| compound | symmetry | case | theory | result |
|---|---|---|---|---|
| beta-Si2W | - | (0001) slab | r²SCAN | surface energy 2.03 J/m² |
| GeSiZr | Cmcm | (021) slab | RPBE | adsorption energy of H by RPBE 0.01 eV; adsorption energy of Cl by RPBE -0.86 eV; adsorption energy of H less that of Cl by RPBE 0.87 eV |
| La2O5Sr2 | Cmce | - | the study of doping limits (r2SCAN, against HSE06's band edges) | n-type doping limit below the conduction-band bottom 0.72 eV; p-type doping limit above the valence-band top 1.43 eV; lower doping limit 0.72 eV |
| ZnGaPS | R3m | - | r²SCAN | theoretical least direct gap 2.36 eV |